When the (001) surface of ZrS3 (P21/m) is calculated with DD-RSH-CAM, as a correction to r2SCAN+rVV10, the ionisation energy by DD-RSH-CAM is 6.75 eV and the electron affinity by DD-RSH-CAM is 4.48 eV.
When the (010) face of monoclinic zinc tungsten oxide (P2/c) is calculated with DD-RSH-CAM, as a correction to r2SCAN+rVV10, the ionisation energy by DD-RSH-CAM is 8.82 eV and the electron affinity by DD-RSH-CAM is 3.24 eV.
When the (10-1) face of monoclinic Ga<sub>3</sub>InN<sub>4</sub> (Cm) is calculated with DD-RSH-CAM, as a correction to r2SCAN, the ionisation energy by DD-RSH-CAM is 6.23 eV and the electron affinity by DD-RSH-CAM is 3.78 eV.
When the (100) face of orthorhombic AlNO<sub>2</sub>Zn<sub>2</sub> (Cmc2<sub>1</sub>) is calculated with DD-RSH-CAM, as a correction to r2SCAN, the ionisation energy by DD-RSH-CAM is 7.09 eV and the electron affinity by DD-RSH-CAM is 2.71 eV.